{"compound": "initially bare (10-10) surface of GaN after replacing 2.0 N per nm² with 3 F each", "system": "removal of one surface atom as GaF3(g), simulation cell with a 0.99 nm² cross-section parallel to the surface", "method": "rev-vdW-DF2//r2SCAN+rVV10", "remark": "not checked against measurements; an upper bound", "ΔE_rem (minimum over sites found, any ligands supplied by the surface) [eV]": 3.84}
{"compound": "adatom–rest-atom Si(111)(2×2) dosed from the pristine state to 5.9 adsorbed HF per nm²", "system": "removal of one surface atom as SiF2(g), simulation cell with a 1.53 nm² cross-section parallel to the surface", "method": "HSE06//r2SCAN+rVV10", "remark": "not checked against measurements; a rebuilt layer, which a real surface needn't reach; an upper bound", "ΔE_rem (minimum over sites found, any ligands supplied by the surface) [eV]": 2.02}